Simulation summary

Ag3Co3Sn2 (Pm) was studied in DFT-PBEsol, where its DOS within ~0.2 eV of E_F equals 0.998 states/eV per atom, its spin polarization near E_F equals -57.09 % and its highest spin moment of any atom equals 1.331 μ_B.

Within DFT-PBEsol, NbMoAl4 (F222) (10 GPa) is found to have a DOS within ~0.2 eV of E_F of 0.778 states/eV per atom.